DFT results

Formula & Space group & Case & Method & Remark & Result \\
\hline
Sr₂MoWO₈ & #82 & - & HSE06+BSE & - & Eb (lowest direct exciton) 1.950 eV; spectral position of the lowest-energy bright exciton 4.460 eV; n at 589 nm including e–h interaction 1.967 \\
magnesium orthogermanate (Mg₂GeO₄) & #164 & using the Mg₂SiO₄ cell parameters & r2SCAN & - & mean nearest-neighbour (NN) spacing 1.824 Å; average nearest-neighbor distance at the 4-coordinate Ge site 1.753 Å \\
Cu₄Al & #12 & - & PBEsol & - & formation enthalpy -0.2 eV atom⁻¹ \\
Pb₄Hg₂Se₄TeS & #8 & - & PBEsol & without LO-TO splitting & highest Γ-point phonon frequency 208 cm-1 \\